Task: estimate the DFT-r2SCAN result for Ba1 Ga1 H1 Si1 in P3m1, #156.
Answer: formation energy -0.5 eV/atom

Task: estimate the r2SCAN+U+rVV10 result for Br6 Ge2 Mn1 in C2/m, #12.
Answer: formation energy -0.8 eV/atom

Task: estimate the r2SCAN+rVV10 result for C12H10BiCl3N2 in P-1, #2.
Answer: formation energy -0.2 eV/atom

Q: What does DFT-r2SCAN give for ordered Hf0.5Zr1.5Pt in P4mm, #99?
A: The formation energy is -0.8 eV/atom.

Task: estimate the r2SCAN+rVV10 result for K2Ag2SnTe4 in Fmm2.
Answer: formation energy -0.6 eV/atom

Task: estimate the DFT-r2SCAN result for Rb2KMgF6 in I4/m.
Answer: formation energy -2.9 eV/atom

Task: estimate the r2SCAN+U+rVV10 result for Cl6 Cr1 K2 Pb1 in P-1, #2.
Answer: formation energy -1.7 eV/atom

Q: What does DFT-r2SCAN give for Au2 Ba2 Pt1 in C2/m, #12?
A: The formation energy is -0.8 eV/atom.

Task: estimate the DFT-r2SCAN result for inverse perovskite Yb3PbO.
Answer: formation energy -1.7 eV/atom

Task: estimate the DFT-r2SCAN result for La2MnIr4Si3 in P-4m2.
Answer: formation energy -1.0 eV/atom

Task: estimate the DFT-r2SCAN result for Y6SnGe2S3 in C2/m.
Answer: formation energy -1.6 eV/atom

Task: estimate the DFT-r2SCAN result for As1 O3 Rb3 in P213, #198.
Answer: formation energy -1.7 eV/atom

Q: What does DFT-r2SCAN give for B4 Cr2 Mn1 Mo1 in Pmm2, #25?
A: The formation energy is -0.4 eV/atom.

Task: estimate the DFT-r2SCAN result for C2 Mg1 O6 Pb1 in R-3, #148.
Answer: formation energy -1.9 eV/atom

Task: estimate the r2SCAN+U+rVV10 result for Cl6 K2 Mg1 Mn1 in R-3m, #166.
Answer: formation energy -2.0 eV/atom

Task: estimate the DFT-r2SCAN result for BaCa3Ge2 in Pmc21.
Answer: formation energy -0.7 eV/atom

Task: estimate the r2SCAN+rVV10 result for Br5 K2 N1 O1 Ru1 in Pnma, #62.
Answer: formation energy -1.1 eV/atom

Q: What does DFT-r2SCAN give for vanadium(III) sulfide (V2S3) in P21/c, #14?
A: The formation energy is -1.2 eV/atom.

Task: estimate the r2SCAN+rVV10 result for Tl2LaTbSe4 in P2/m.
Answer: formation energy -1.6 eV/atom

Task: estimate the DFT-r2SCAN result for Co1 Ni1 Pd4 in C2/m, #12.
Answer: formation energy 0.0 eV/atom

Q: What does DFT-r2SCAN give for B1 C1 Co1 Sc1 in P4/nmm, #129?
A: The formation energy is -0.5 eV/atom.

Q: What does DFT-r2SCAN give for C2 Ge1 Nb4 P1 in P-6m2, #187?
A: The formation energy is -0.7 eV/atom.

Q: What does DFT-r2SCAN give for Ge2 Mg1 Ni9 in P4/mmm, #123?
A: The formation energy is -0.2 eV/atom.

Task: estimate the DFT-r2SCAN result for Al8 Au4 Si1 Sr1 in I4/mmm, #139.
Answer: formation energy -0.5 eV/atom

Q: What does DFT-r2SCAN give for F6 Fr3 Tl1 in P21/c, #14?
A: The formation energy is -2.6 eV/atom.

Q: What does DFT-r2SCAN give for C4 Ni13 Y4 in Cmmm, #65?
A: The formation energy is -0.3 eV/atom.

Q: What does DFT-r2SCAN give for Mo1 Na1 O5 Sb1 in P21/c, #14?
A: The formation energy is -2.0 eV/atom.

Task: estimate the r2SCAN+rVV10 result for Br1 F4 N1 O2 in Pnma, #62.
Answer: formation energy -0.7 eV/atom

Task: estimate the DFT-r2SCAN result for titanium dioxide (TiO2) in I4/mmm, #139.
Answer: formation energy -3.3 eV/atom
As measured, TiO2 (rutile, P42/mnm) has a formation enthalpy of -912 kJ/mol (298 K).

Task: estimate the DFT-r2SCAN result for Y2Zn3Ge4 in Cmce.
Answer: formation energy -0.4 eV/atom

Task: estimate the DFT-r2SCAN result for In1 Na3 Sc2 Se6 in C2/m, #12.
Answer: formation energy -1.6 eV/atom

Q: What does DFT-r2SCAN give for Co3 Cu2 Ga8 in Cmmm, #65?
A: The formation energy is -0.1 eV/atom.